* GaAl₄P₂N₃ (C2): r²SCAN unit-cell edge length a 10.60 Å, cell length b 4.804 Å, c 7.589 Å, density ρ 3.378 g/cm3, average distance from each atom to its closest neighbor 2.005 Å, interaxial angle β in the conventional cell 134.2 degrees
* BaCaNi (P2₁/m): LDA atomic volume 31 Å³ per atom